compound	symmetry	case	method	remark	result
alpha-FeSi2	-	-	r2SCAN+rVV10+SOC	-	N(E) within ~0.4 eV of EF 0.376 states/eV per atom
InMo3S3(0001) surface	P63/m	6.6 Å film	LDA	-	vacuum work function 4.79 eV
AgGa2Nb	P4/mmm	Ge substituting for Ga, 1 in 16	SevenNet-l3i5 (machine-learned potential)	-	ΔE_sub 0.16 eV
C2CaN2S2	P-1	In substituting for Ca, 1 in 6	HSE	-	length of lattice vector a 5.931 angstrom; lattice constant b 5.930 angstrom; cell parameter along the c axis 7.859 angstrom; average nearest-neighbor distance at the 4-coordinate dopant site 2.617 angstrom; relative change in mean atomic volume 0.542 %
CrPtPd6	P4/mmm	Au substituting for Pt, 1 in 4	mBEEF	doubtful: it includes the strain energy of another functional's geometry	ΔE_sub -0.17 eV
Cd6MgSe6Te	R3m	neutral interstitial Te, 42-atom cell	SCAN+rVV10	-	calculated maximum gap around the Fermi energy 0.707 eV; calculated HOMO-LUMO gap 0.707 eV
CrCo5	C2/m	(100) surface, 14.7 Å film	GGA-PBEsol	doubtful	N(E) within ~0.2 eV of EF 1.390 states/eV per atom; DOS spin polarization near EF -40.90 %; largest local spin magnetic moment μ_spin 1.384 μ_B
AuNi6Zn5	P2/m	neutral Au-on-Ni antisite (next to 2 Au, 4 Ni and 6 Zn), 24-atom cell, from the pure elements	rMS-RPBEl	doubtful: it includes the strain energy of another functional's geometry	defect formation enthalpy ΔHf 0.48 eV